First-principles data

Formula	Space group	System	Theory	Result
PtMg2 intermetallic	Fm-3m, cubic	-	DFT-PBEsol	theoretical VBM–CBM gap 0.0 eV
ReSSe	P63mc, hexagonal	-	optB88-vdW	average volume per atom 19 Å3/atom
NaGeN	P63mc, hexagonal	-	DFT-PBE	ΔHf -0.1 eV atom⁻¹
InSbSTe2	R3m, rhombohedral	-	PBE+D3(BJ)	density 6.227 g cm⁻³; average nearest-neighbour interatomic distance 2.893 Å; cell parameter a 4.127 Å; lattice parameter c 28.41 Å; avg. NN distance at the In site (6 neighbors) 2.862 Å
SnSi3O8	Cmmm	-	DFT-PBEsol	average volume per atom 9 Å3/atom
ordered CuAl0.25Ga0.75O2	P-3m1, trigonal	(0001) plane strained biaxially by +1.2%	DFT-PBE	energy relative to the unstrained structure 2.396 meV/atom; average in-plane stress (tensile positive) 3.135 GPa
LaBiGa2O6 (lanthanum bismuth gallium oxide)	P4/mmm, tetragonal	-	DFT-PBEsol	theoretical VBM–CBM gap 2.4 eV
ordered Sn0.5Ge0.5Bi2Te4	-	two-dimensional structure, biaxial strain ε∥ = +2.4%	DFT-PBE	effective mass of electrons 0.10 mₑ